Simulation summary

| crystal | symmetry | functional | result |
|---|---|---|---|
| AgCo(SO4)2 | C2/m | HSE | computed direct band gap 1.15 eV |
| NaLaHgF6 | P3 | r²SCAN | ⟨V_Bader⟩(Na) 8.5 Å^3; ⟨V_Bader⟩(La) 16.7 Å^3; ⟨V_Bader⟩(Hg) 16.4 Å^3; ⟨V_Bader⟩(F) 13.3 Å^3 |
| YZrRu | P-62m | r²SCAN | imaginary part of the interband dielectric function at 0.5 eV 81; imaginary part of the interband dielectric function at 0.75 eV 36; imaginary part of the interband dielectric function at 1 eV 31; imaginary part of the interband dielectric function at 1.25 eV 26; imaginary part of the interband dielectric function at 1.5 eV 25; imaginary part of the interband dielectric function at 2 eV 25 |
| Tl2LaPuSe4 | P2/m | r2SCAN+rVV10 | magnetic moment per atom 0.00 Bohr magnetons per atom |
| TbRhSi3 | I4mm | r²SCAN | width of the photon-energy range with hyperbolic dispersion 0.00 eV; mean imaginary part of the interband dielectric function from 800 to 2500 nm 32 |
| Fe3B2 | P4/mbm | r²SCAN | bulk modulus B 233 GPa |
| LaMo2B6 | Immm | r²SCAN | CIELAB lightness L* 76; a* 0.00; CIELAB yellow-blue coordinate b* 6; chroma in the CIE L*a*b* colour space 6 |
| ZnICl | Cmmm | r2SCAN+rVV10 shifted to the HSE06 gap | long-wavelength refractive index 1.91; electronic dielectric constant 3.65; RI at 589 nm 1.96; optical birefringence (λ → ∞) 0.206; birefringence Δn at 589 nm 0.241; Abbe number Vd 26 |
| Ba3SrRu2O9 | P-3m1 | r²SCAN | E_hull 0.0 meV/atom; cohesive energy per atom 5.39 eV atom⁻¹; volumetric mass density 6.35 g/cm³ |
| SrAl2SnS6 | C2/c | r2SCAN+rVV10 | valence-band separation Ev1 − Ev2 0.00 eV |
| Sr2CaBi2Cu2O8 | Ccc2 | r2SCAN+rVV10 | absolute local spin moment on Cu including SOC 0.46 μB |
| CoNiPt2 | Cmmm | r²SCAN | Bader partial charge averaged over Co sites 0.63 e; Bader partial charge averaged over Ni sites 0.40 e; Bader partial charge averaged over Pt sites -0.51 e |
| LaMnAgGe2 | I-4m2 | r²SCAN | EFG tensor eigenvalue Vzz for La 3.02 ×10²¹ V/m²; EFG asymmetry parameter η at the La site 0.00; size of the La NMR quadrupolar coupling CQ 15.1 MHz; highest nuclear quadrupole resonance frequency of lanthanum 3.23 MHz; EFG tensor eigenvalue Vzz for Mn -2.08 ×10²¹ V/m²; EFG asymmetry parameter η at the Mn site 0.00 |
| Ba4N2ClF | R-3m | r2SCAN+rVV10 shifted to the HSE06 gap | long-wavelength refractive index 2.18; electronic dielectric constant 4.77; RI at 589 nm 2.40; optical birefringence (λ → ∞) 0.005; birefringence Δn at 589 nm 0.034; photon energy hν at the 1 per micron onset of direct absorption 2.14 eV |
| Ag4Au3 | Immm | r²SCAN | stiffness coefficient c11 173 GPa; stiffness coefficient c12 111 GPa; stiffness coefficient c13 87.1 GPa; stiffness coefficient c22 149 GPa; stiffness coefficient c23 111 GPa; stiffness coefficient c33 175 GPa |
| Ni5Ga2Al | I4/mmm | r²SCAN | intensity reflection coefficient at 450 nm 43 %; intensity reflection coefficient at 550 nm 57 %; intensity reflection coefficient at 633 nm 62 %; intensity reflection coefficient at 650 nm 62 % |